{"compound": "low-density a-InGaZnO4 model with ρ = 5.24 g·cm⁻³", "system": "Ga atom (neighbours O at 1.82, 1.83 and 1.92 Å; nearest metal Zn at 2.85 Å; 1.75 Å from the defect) with the most spin in its sphere at an O vacancy holding one H (charge 0; as H on metal; the missing O was bonded to 1 In, 1 Ga and 1 Zn; nearest metals In at 1.5 Å, Ga at 1.8 Å, Zn at 2.2 Å, Zn at 3.4 Å and Zn at 3.5 Å)", "method": "LAK on r2SCAN geometries", "remark": "not checked against measurements; a learned potential made the glass; the isotropic part lacks core polarization; this form is never the stable one in HSE06", "isotropic ⁶⁹Ga hyperfine coupling [MHz]": 1458, "principal ⁶⁹Ga hyperfine value (smallest in size) [MHz]": 1399, "principal ⁶⁹Ga hyperfine value (middle in size) [MHz]": 1403, "principal ⁶⁹Ga hyperfine value (largest in size) [MHz]": 1574}
{"compound": "amorphous Ga2O3", "system": "metal with the most spin at an O vacancy holding one H (charge 0; with one electron trapped on metals)", "method": "HSE06 on r2SCAN geometries", "remark": "not checked against measurements; a learned potential made the glass; this method's Ga and In couplings were 30 to 70% too small in two measured radicals; the isotropic part lacks core polarization; such forms are almost never the stable ones; some sites may ionize in a larger cell", "isotropic ⁶⁹Ga hyperfine coupling (mean over 33 sites where that is Ga) [MHz]": 2984, "isotropic ⁶⁹Ga hyperfine coupling (lowest of 33 sites where that is Ga) [MHz]": 1015, "isotropic ⁶⁹Ga hyperfine coupling (highest of 33 sites where that is Ga) [MHz]": 5016, "scatter (1σ) of the isotropic ⁶⁹Ga hyperfine coupling (over 33 sites where that is Ga) [MHz]": 1200, "isotropic ⁶⁹Ga hyperfine coupling (mean over the 18 sites where it's bonded to 3 O) [MHz]": 3105}
{"compound": "amorphous multicomponent oxide with In, Ga and Zn cations in a mole ratio of 3:2:1", "system": "metal with the most spin at an O vacancy holding one H (charge 0; with one electron trapped on metals)", "method": "LAK on r2SCAN geometries", "remark": "not checked against measurements; a learned potential made the glass; the isotropic part lacks core polarization; such forms are almost never the stable ones; some sites may ionize in a larger cell; some sites have a separate and much higher structure than the next lower charge's", "isotropic ⁶⁹Ga hyperfine coupling (mean over 6 sites where that is Ga) [MHz]": 2056, "isotropic ⁶⁹Ga hyperfine coupling (lowest of 6 sites where that is Ga) [MHz]": 1294, "isotropic ⁶⁹Ga hyperfine coupling (highest of 6 sites where that is Ga) [MHz]": 3236, "scatter (1σ) of the isotropic ⁶⁹Ga hyperfine coupling (over 6 sites where that is Ga) [MHz]": 771}
{"compound": "amorphous Ga-Zn oxide (Ga:Zn = 2:1)", "system": "Ga atom (neighbours O at 1.83, 1.90, 2.00 and 2.00 Å; nearest metal Ga at 2.83 Å; 2.13 Å from the defect) at an O vacancy (charge +1; the missing O was bonded to 3 Ga; nearest metals Ga at 1.6 Å, Ga at 2.1 Å, Ga at 2.2 Å, Ga at 3.1 Å and Zn at 3.3 Å)", "method": "HSE06 on r2SCAN geometries", "remark": "not checked against measurements; a learned potential made the glass; this method's Ga and In couplings were 30 to 70% too small in two measured radicals; the isotropic part lacks core polarization; this form is never the stable one in HSE06", "isotropic ⁶⁹Ga hyperfine coupling [MHz]": 270, "principal ⁶⁹Ga hyperfine value (smallest in size) [MHz]": 240, "principal ⁶⁹Ga hyperfine value (middle in size) [MHz]": 241, "principal ⁶⁹Ga hyperfine value (largest in size) [MHz]": 329}
{"compound": "amorphous In-Ga-Zn oxide (In:Ga:Zn = 1:3:2)", "system": "Ga atom (neighbours O at 1.84, 1.84 and 1.90 Å; nearest metal Ga at 2.73 Å; 2.52 Å from the defect) with the most spin in its sphere at an O vacancy (charge +1; the missing O was bonded to 3 Ga; nearest metals Ga at 2.1 Å, Ga at 2.5 Å, Ga at 2.6 Å, Zn at 2.7 Å and Ga at 3.5 Å)", "method": "LAK on r2SCAN geometries", "remark": "not checked against measurements; a learned potential made the glass; the isotropic part lacks core polarization; this form is never the stable one in HSE06", "isotropic ⁶⁹Ga hyperfine coupling [MHz]": 1999, "principal ⁶⁹Ga hyperfine value (smallest in size) [MHz]": 1927, "principal ⁶⁹Ga hyperfine value (middle in size) [MHz]": 1930, "principal ⁶⁹Ga hyperfine value (largest in size) [MHz]": 2140}
{"compound": "amorphous gallium zinc oxide with an atomic Ga:Zn ratio of 5:1", "system": "Ga atom (neighbours O at 1.84, 1.89, 1.92, 2.06 and 2.09 Å; nearest metal Ga at 2.88 Å; 2.98 Å from the defect) at an O vacancy (charge +1; the missing O was bonded to 4 Ga; nearest metals Ga at 1.8 Å, Ga at 2.0 Å, Ga at 2.2 Å, Ga at 2.4 Å and Ga at 3.0 Å)", "method": "r²SCAN", "remark": "not checked against measurements; a learned potential made the glass; this method's Ga and In couplings were 30 to 70% too small in two measured radicals; the isotropic part lacks core polarization; this form is never the stable one in HSE06", "isotropic ⁶⁹Ga hyperfine coupling [MHz]": 139, "principal ⁶⁹Ga hyperfine value (smallest in size) [MHz]": 135, "principal ⁶⁹Ga hyperfine value (middle in size) [MHz]": 135, "principal ⁶⁹Ga hyperfine value (largest in size) [MHz]": 146}
{"compound": "amorphous multicomponent oxide with In, Ga and Zn cations in a mole ratio of 3:1:2", "system": "Ga atom (neighbours O at 1.85, 1.87 and 1.89 Å; nearest metal Zn at 2.89 Å; 1.78 Å from the defect) with the most spin in its sphere at an O vacancy with one H 3.6 Å away (charge 0; as H on metal; the missing O was bonded to 3 In and 1 Ga; the metals nearest to the vacant site are Zn at 1.7 Å, Ga at 1.8 Å, In at 2.5 Å, Zn at 2.9 Å and Zn at 3.5 Å)", "method": "r²SCAN", "remark": "not checked against measurements; a learned potential made the glass; this method's Ga and In couplings were 30 to 70% too small in two measured radicals; the isotropic part lacks core polarization; this form is never the stable one in HSE06", "isotropic ⁶⁹Ga hyperfine coupling [MHz]": 1537, "principal ⁶⁹Ga hyperfine value (smallest in size) [MHz]": 1474, "principal ⁶⁹Ga hyperfine value (middle in size) [MHz]": 1476, "principal ⁶⁹Ga hyperfine value (largest in size) [MHz]": 1660}
{"compound": "amorphous Ga-Zn oxide (Ga:Zn = 1:2)", "system": "Ga atom (neighbours O at 1.84, 1.87 and 1.89 Å; nearest metal Zn at 2.57 Å; 2.09 Å from the defect) with the most spin in its sphere at an O vacancy (charge +1; the missing O was bonded to 2 Ga and 1 Zn; nearest metals Zn at 1.4 Å, Ga at 2.1 Å, Ga at 2.5 Å, Ga at 2.7 Å and Ga at 3.3 Å)", "method": "HSE06 on r2SCAN geometries", "remark": "not checked against measurements; a learned potential made the glass; this method's Ga and In couplings were 30 to 70% too small in two measured radicals; the isotropic part lacks core polarization; this form is never the stable one in HSE06", "isotropic ⁶⁹Ga hyperfine coupling [MHz]": 1950, "principal ⁶⁹Ga hyperfine value (smallest in size) [MHz]": 1869, "principal ⁶⁹Ga hyperfine value (middle in size) [MHz]": 1870, "principal ⁶⁹Ga hyperfine value (largest in size) [MHz]": 2113}